Mn8Ga4CN3 (P-3m1) | r2SCAN | enthalpy of formation -0.34 eV atom⁻¹
Rb6BrF5 (C2/m) | r²SCAN+rVV10 | enthalpy of formation -2.71 eV atom⁻¹
TiPd4Zn5 (P4/mmm) | r2SCAN | enthalpy of formation -0.51 eV atom⁻¹
Ag8Au2Ga (C2/m) | r2SCAN | enthalpy of formation -0.03 eV atom⁻¹
LaIr4Ge6 (I-42m) | r2SCAN | enthalpy of formation -0.53 eV atom⁻¹
NaLiBr2 (I-42d) | r²SCAN+rVV10 | enthalpy of formation -1.69 eV atom⁻¹
SrIr4P3 (P4/mmm) | r2SCAN | enthalpy of formation -0.77 eV atom⁻¹
Ca5Pd2Si (I4/mcm) | r2SCAN | enthalpy of formation -0.56 eV atom⁻¹
Mg2Pt4Al3 (Cmce) | r2SCAN | enthalpy of formation -0.95 eV atom⁻¹
Rb2BiTe2 (Cmc21) | r²SCAN+rVV10 | enthalpy of formation -0.81 eV atom⁻¹
YAgAl4Ge2 (R-3m) | r2SCAN | enthalpy of formation -0.32 eV atom⁻¹
Nb5Ir4Zn (P4/mmm) | r2SCAN | enthalpy of formation -0.48 eV atom⁻¹
Ti5Ru (P6_3/mmc) | r2SCAN | enthalpy of formation -0.17 eV atom⁻¹
CsK2MgF5 (Immm) | r2SCAN | enthalpy of formation -3.27 eV atom⁻¹
NiPdNbTe3 (P21/m) | r²SCAN+rVV10 | enthalpy of formation -0.43 eV atom⁻¹
TiVAl6 (P4/mmm) | r2SCAN | enthalpy of formation -0.31 eV atom⁻¹
Zr2S (P-3m1) | r2SCAN | enthalpy of formation -1.24 eV atom⁻¹
In3GaBr6 (Cmc2_1) | r²SCAN+rVV10 | enthalpy of formation -0.79 eV atom⁻¹
BiRhRuO6 (P42nm) | r2SCAN | enthalpy of formation -1.04 eV atom⁻¹
Cs2CoVSe4 (Fddd) | r²SCAN+rVV10 | enthalpy of formation -1.09 eV atom⁻¹
CuMn5O12 (C2/m) | r²SCAN+U+rVV10 | enthalpy of formation -1.48 eV atom⁻¹
YbPdAuSi2 (I-4m2) | r2SCAN | enthalpy of formation -0.72 eV atom⁻¹
LaSc2In3 (P4/mmm) | r2SCAN | enthalpy of formation -0.56 eV atom⁻¹
NaMn2AsO6 (R3) | r²SCAN+U | enthalpy of formation -1.85 eV atom⁻¹
Ba2Au2Bi (Immm) | r²SCAN+rVV10 | enthalpy of formation -0.86 eV atom⁻¹
Sc2Mg3Ga3 (Pm) | r2SCAN | enthalpy of formation -0.36 eV atom⁻¹
K8H3Cl4F (R-3m) | r²SCAN+rVV10 | enthalpy of formation -1.61 eV atom⁻¹
Fr2TlFeF6 (Fm-3m) | r²SCAN+U | enthalpy of formation -2.70 eV atom⁻¹
FrHgPo (Immm) | r²SCAN+rVV10 | enthalpy of formation -0.63 eV atom⁻¹
MgHgSe2 (Pmn21) | r²SCAN+rVV10 | enthalpy of formation -0.83 eV atom⁻¹
C3H12GaP (P2_1/m) | r²SCAN+rVV10 | enthalpy of formation -0.14 eV atom⁻¹
RbKAu2F8 (I-4) | r2SCAN | enthalpy of formation -1.93 eV atom⁻¹